compound; symmetry; system; theory; remark; result
hexagonal GdH3; P-3c1; neutral hydrogen vacancy (9-fold site), 24-site supercell; DFT (PBEsol); -; "D(E) averaged from about 0.4 eV below to about 0.4 eV above E_F 0.203 states/eV per atom; total magnetization of the cell 42.8 μB; maximum site-projected spin moment 6.872 μB"
Sc3ZnO; Pm-3m; neutral Zn vacancy, 40-atom cell; HSE06 hybrid DFT; -; D(E) averaged from about 0.4 eV below to about 0.4 eV above E_F 0.528 states/eV per atom
Nb2Te3; P21/m; neutral tellurium vacancy (3-fold site), 30-site supercell; DFT (PBEsol); doubtful: it relaxed to a cell whose proportions differ from the given one's by over 8%; D(E) averaged from about 0.4 eV below to about 0.4 eV above E_F 0.564 states/eV per atom
SrRu2IrGa4; R-3m; -; HSE12s; -; D(E) averaged from about 0.4 eV below to about 0.4 eV above E_F 0.421 states/eV per atom